Calculated properties

- monoclinic PoHgSe2 (space group C2/m, no. 12): rVV10 formation energy -0.11 eV/atom
- tetragonal Nb2Au12ZnNi (space group I4/mmm, no. 139): MS-B86bl (remark: doubtful: it includes the strain energy of another functional's geometry) formation energy 0.03 eV/atom
- Sr3IrC3P2N (space group Pm): r²SCAN+rVV10 formation energy -0.50 eV/atom
- monoclinic Ga2AlB2P5 (space group Cm, no. 8): HSE06 formation energy -0.38 eV/atom
- Ir8SiGe3 (space group Pm): MACE-MPA-0 (machine-learned potential) formation energy -0.19 eV/atom
- monoclinic ordered ZrS1.25Se0.25Te0.5 (space group Pm, no. 6), 2D sheet, number of layers: 1: mBEEF (remark: doubtful: it includes the strain energy of another functional's geometry) formation energy -1.50 eV/atom
- hexagonal Mg3Y3Rh2Zn (space group P-62m, no. 189): PBEsol formation energy -0.48 eV/atom
- tetragonal CaIr4Zn8 (space group I4/mmm, no. 139): LDA (remark: doubtful: it includes the strain energy of another functional's geometry) formation energy -0.28 eV/atom
- orthorhombic strontium pyroniobate (space group Cmcm, no. 63): SevenNet-l3i5 (machine-learned potential) formation energy -2.85 eV/atom
- rhombohedral CuGaSnSiO6 (space group R3, no. 146): r2SCAN formation energy -1.89 eV/atom
- rhombohedral Na4CdAs2 (space group R-3m, no. 166): r²SCAN+D3(BJ) (remark: doubtful: it includes the strain energy of another functional's geometry) formation energy -0.50 eV/atom
- rhombohedral Hf2Ta3V2C7 (space group R3m, no. 160): optB88-vdW (remark: doubtful: it includes the strain energy of another functional's geometry) formation energy -0.75 eV/atom
- tetragonal magnesium selenate (space group I-4, no. 82): HSE06 (remark: doubtful: it includes the strain energy of another functional's geometry) formation energy -1.43 eV/atom [observed: MgSeO4 (phase not stated): formation enthalpy -968.51 kJ/mol (298 K)]
- VCrFe (space group P4/nmm): r2SCAN (remark: doubtful: it includes the strain energy of another functional's geometry) formation energy 0.04 eV/atom
- rhombohedral ordered SnSi2.5Ge0.5C3 (space group R3m, no. 160): PET-MAD-S 1.6 (machine-learned potential) formation energy 0.27 eV/atom
- orthorhombic Nb2Sn3 (space group Cmce, no. 64): r2SCAN formation energy -0.11 eV/atom